{"formula": "Nb2S5", "sg": "C2", "case": "(100) surface, 15.6 Å film", "xc": "PET-OMat-S (machine-learned potential)", "surface formation energy [J m⁻²]": 0.1}
{"formula": "SnGe5", "sg": "P3m1", "xc": "r²SCAN", "density of electronic states g(E) within roughly 0.2 eV on either side of the Fermi level [states/eV per atom]": 0.037}